{"formula": "Pd3B on 6H-SiC(0001)", "xc": "r2SCAN", "energy per unit interface area [J m-2]": 1.19}
{"formula": "RbSmS₂(101̄4)/ferroelectric orthorhombic ZrO₂(110)", "xc": "r²SCAN+rVV10", "work of interfacial separation [J m-2]": 0.93, "minimum atom–atom distance between film and substrate [Å]": 2.22, "interface dipole barrier [eV]": 0.29}
{"formula": "Cu3Mo on amorphous ZrO2", "xc": "r2SCAN", "remark": "a learned potential made the glass", "electrode work function (WF) after interface cleavage [eV]": 4.175, "unrelaxed Wad [J m-2]": 1.523}
{"formula": "InGaO₃(112̄0) with a NiAl(110) overlayer", "xc": "r²SCAN+rVV10 with HSE06 band edges", "remark": "this method failed a lab check: a barrier's change between two metals on one substrate", "n-type barrier height [eV]": -0.09, "p-type barrier height [eV]": 3.39}
{"formula": "CaMg₂N₂(101̄1) with a SrO₂(001) overlayer", "xc": "r²SCAN+rVV10 with HSE06 band edges", "VBO (SrO₂ − CaMg₂N₂) [eV]": -2.44, "CBO (SrO₂ − CaMg₂N₂) [eV]": -1.04}
{"formula": "AlGaN (Al content 50%)/GaN heterojunction, coherently strained to (0001)-oriented Al₀.₃₁₂₅Ga₀.₆₈₇₅N", "xc": "HSE06 with spin–orbit coupling", "CBO (GaN − Al₀.₅Ga₀.₅N) [eV]": -0.572, "calculated energy gap of Al₀.₅Ga₀.₅N [eV]": 4.255, "calculated energy gap of GaN [eV]": 3.272}
{"formula": "Ti₂O(0001)/RbPrSe₂(0001)", "xc": "r²SCAN+rVV10", "minimum atom–atom distance between film and substrate [Å]": 2.87, "interface dipole barrier [eV]": 3.20}
{"formula": "monolayer arsenene on PdBi2", "xc": "r²SCAN+rVV10 with HSE06 band edges", "remark": "this method failed a lab check: a barrier's change between two contacts, against spectra", "n-type barrier height [eV]": 0.517, "p-type barrier height [eV]": 1.588}